- coincidence interface of Si-terminated CoSi2(111) with Ti(0001), matched at 7:12 surface cells, rotated by 10.9°, Ti strained by -2.2% and -2.2%: r²SCAN+rVV10 (remark: the same calculation in r2SCAN missed its lab check; an idealized interface; the partner has distorted; the interface was relaxed in a higher electronic state; its electronic or magnetic state is unsure) W_adh 4.55 J/m²
- C54 TiSi2(001) / C11b WSi2(110) junction, listed from the bottom up, strained by up to 2.7%, close-packed rows parallel, with a the shortest axis and c the longest: DFT-PBEsol (remark: the same calculation in r2SCAN missed its lab check; an idealized interface) work of adhesion between TiSi2 (bottom) and WSi2 (top) 4.57 J/m²
- interface in the body-centred cubic Mo(110)/CsCl-type RuAl(110) stack, listed from the bottom up, matched at 4:2 surface cells, strained by up to 2.8%, close-packed rows parallel: DFT-PBEsol (remark: the same calculation in r2SCAN missed its lab check; an idealized interface) interfacial work of adhesion, RuAl overlayer on Mo 5.69 J/m²
- hcp Ru(0001) – CsCl-type RuAl(110) heterointerface, listed from the bottom up, matched at 10:5 surface cells, strained by up to 2.5%, close-packed rows parallel: DFT-r2SCAN (remark: this method missed its lab check; an idealized interface; it has moments that may be an artifact) interfacial work of adhesion, RuAl overlayer on Ru 4.64 J/m²
- the Ta-terminated rock-salt TaN(111) / L12 Al3Sc(111) junction, listed from the bottom up, matched at 13:4 surface cells, strained by up to 1.6%, each crystal's close-packed rows turned from the last one's by 14°: DFT-r2SCAN (remark: this method missed its lab check; an idealized interface) work of adhesion between TaN (bottom) and Al3Sc (top) 3.52 J/m²
- MnP-type NiSi(010) / hcp Ti(0001) junction, listed from the bottom up, matched at 1:4 surface cells, strained by up to 2.7%, each crystal's close-packed rows turned from the last one's by 13°: RPBE (remark: the same calculation in r2SCAN missed its lab check; an idealized interface; a lower structure may exist) work of adhesion (WoA) at the bottom NiSi/top Ti interface 3.85 J/m²
- bcc Mo(110) / bcc W(110) junction, the lowest in energy of 3 small samples, listed from the bottom up, strained by up to 0.3%, close-packed rows parallel, with about 25% of the atoms exchanged at random between the two interfacial planes: DFT-PBEsol (remark: the same calculation in r2SCAN missed its lab check; the mixing is imposed, and needn't be stable) work of adhesion (WoA) at the bottom Mo/top W interface, incl. demixing energy 6.75 J/m²
- bcc Mo(110) / Si-terminated fluorite CoSi2(111) junction, listed from the bottom up, matched at 15:8 surface cells, strained by up to 2.4%, each crystal's close-packed rows turned from the last one's by 5°: DFT-r2SCAN (remark: this method missed its lab check; an idealized interface; a layer is distorted or partly rebuilt) interfacial work of adhesion, CoSi2 overlayer on Mo 3.63 J/m²
- the bcc W(110) / 7 atomic planes of Ti-terminated rock-salt TiN(111) / bcc W(110) junction, listed from the bottom up, matched at 10:9:10 surface cells, strained by up to 1.3%, close-packed rows parallel: RPBE (remark: the same calculation in r2SCAN missed its lab check; an idealized interface) work of adhesion Wad of the interface between TiN and the top W layer 4.78 J/m²
- C54 TiSi2(001) / one sheet of graphene / bcc Mo(110) junction, listed from the bottom up, matched at 7:28:21 surface cells, strained by up to 2.9%, each crystal's close-packed rows turned from the last one's by 7° then 4°, with a the shortest axis and c the longest, taking the sheet's zigzag rows: rev-vdW-DF2 (remark: the same calculation in r2SCAN missed its lab check; an idealized interface) work of adhesion (between the lower TiSi2 and the graphene) 0.63 J/m², work of adhesion (between the graphene and the upper Mo) 1.07 J/m²
- the rock-salt TiN(001) / fcc Al(111) junction, listed from the bottom up, matched at 10:12 surface cells, strained by up to 3%, close-packed rows parallel: RPBE (remark: the same calculation in r2SCAN missed its lab check; an idealized interface) work of adhesion (WoA) at the bottom TiN/top Al interface 0.59 J/m²
- the Si-terminated fluorite NiSi2(111) / 4 atomic planes of hcp Ru(0001) / Si-terminated fluorite NiSi2(111) junction, listed from the bottom up, matched at 7:13:7 surface cells, strained by up to 2.2%, each crystal's close-packed rows turned from the last one's by 5° then 5°, the two leads aligned: DFT-PBEsol (remark: the same calculation in r2SCAN missed its lab check; an idealized interface) work of adhesion of the interface between Ru and the upper NiSi2 3.82 J/m²
- the coincidence interface of Mo(110) with Ta-terminated WC-type TaN(0001), matched at 15:14 surface cells, rotated by 0.4°, TaN strained by 1.4% and -0.7%: RPBE (remark: the same calculation in r2SCAN missed its lab check; an idealized interface) W_adh 5.08 J/m²
- fcc Cu(111) / 1 atomic plane of hcp Ru(0001) / fcc Cu(111) junction, listed from the bottom up, coherent, strained by up to 6.5%, close-packed rows parallel, the two leads aligned: RPBE (remark: the same calculation in r2SCAN missed its lab check; an idealized interface) work of adhesion between the ruthenium and the upper copper 2.93 J/m²
- fcc Cu(111) / bcc W(110) junction, listed from the bottom up, matched at 9:7 surface cells, strained by up to 1.3%, each crystal's close-packed rows turned from the last one's by 7°: RPBE (remark: the same calculation in r2SCAN missed its lab check; an idealized interface) Wad of the Cu/W interface with Cu below 3.10 J/m²
- the coincidence interface of Si-terminated CoSi2(111) with Si-terminated 3C-SiC(111), matched at 9:13 surface cells, rotated by 13.9°, SiC strained by 1.5% and 1.5%: r²SCAN+rVV10 (remark: the same calculation in r2SCAN missed its lab check; an idealized interface; its electronic or magnetic state is unsure) W_adh 3.42 J/m²
- contact between (111)-oriented fcc Cu and (110)-oriented CsCl-type RuAl, listed from the bottom up, matched at 18:8 surface cells, strained by up to 1.3%, close-packed rows parallel: RPBE (remark: the same calculation in r2SCAN missed its lab check; an idealized interface) interfacial work of adhesion, RuAl overlayer on Cu 2.43 J/m²
- the L12 Al3Sc(111) / 2 atomic planes of rock-salt TiN(001) / L12 Al3Sc(111) junction, listed from the bottom up, matched at 3:10:3 surface cells, strained by up to 2.3%, close-packed rows parallel, the two leads aligned: RPBE (remark: the same calculation in r2SCAN missed its lab check; an idealized interface) interfacial work of adhesion, TiN to upper Al3Sc 0.88 J/m²
- CsCl-type RuAl(110) / CsCl-type RhAl(110) junction, listed from the bottom up, strained by up to 0.1%, close-packed rows parallel: DFT-PBEsol (remark: the same calculation in r2SCAN missed its lab check; an idealized interface) work of adhesion between RuAl (bottom) and RhAl (top) 4.86 J/m²
- hcp Ru(0001) / 3 atomic planes of Ta-terminated rock-salt TaN(111) / CsCl-type RuAl(110) junction, listed from the bottom up, matched at 21:16:11 surface cells, strained by up to 2.7%, each crystal's close-packed rows turned from the last one's by 11° then 11°: RPBE (remark: the same calculation in r2SCAN missed its lab check; an idealized interface) adhesion work at the interface of the bottom Ru with TaN 4.94 J/m², interfacial work of adhesion, TaN to upper RuAl 4.39 J/m²
- Ir/TaN/Ir via interface, fcc Ir(111) on both sides, with 7 atomic planes of Ta-terminated rock-salt TaN(111), listed from the bottom up, matched at 4:3:4 surface cells, strained by up to 0.7%, each crystal's close-packed rows turned from the last one's by 30° then 30°, the two leads twinned: DFT-r2SCAN (remark: this method missed its lab check; an idealized interface) work of adhesion Wad of the interface between TaN and the top Ir layer 6.17 J/m²
- the fcc Cu(111) / B20 CoSi(001) junction, listed from the bottom up, matched at 14:4 surface cells, strained by up to 0.5%, each crystal's close-packed rows turned from the last one's by 8°: RPBE (remark: the same calculation in r2SCAN missed its lab check; an idealized interface) interfacial work of adhesion, CoSi overlayer on Cu 2.08 J/m²
- the coincidence interface of Al3Sc(111) with Si-terminated 3C-SiC(111), matched at 4:13 surface cells, rotated by 13.9°, SiC strained by 4.1% and 4.1%: r²SCAN+rVV10 (remark: the same calculation in r2SCAN missed its lab check; an idealized interface; the partner is strained, as a thick film wouldn't be; its electronic or magnetic state is unsure) W_adh 2.79 J/m²
- the fcc Cu(111) / D513 Ni2Al3(11-20) junction, listed from the bottom up, matched at 12:2 surface cells, strained by up to 2.8%, close-packed rows parallel: DFT-r2SCAN (remark: this method missed its lab check; an idealized interface) interfacial work of adhesion, Ni2Al3 overlayer on Cu 2.99 J/m²